Simulation summary

Task: estimate the RPBE on r²SCAN geometries result for a primary knock-on gallium atom in gallium monophosphide (F-43m) (individual trajectory, 144-atom cell, T = 0 K, struck atom bound to 4 P atoms and given 14.3 eV of kinetic energy, directed about 3° from [111] and 3° from the direction of a bonding partner, P atom 2.4 Å forward along the recoil axis at a lateral offset of 0.1 Å) (remark: not checked against measurements).
Answer: total formation energy of the relaxed residual defects 6.21 eV